| Formula | Space group | Theory | Volume [Å3/atom] |
|---|---|---|---|
| ZnSnN2 | Ima2 | LDA | 16.4 |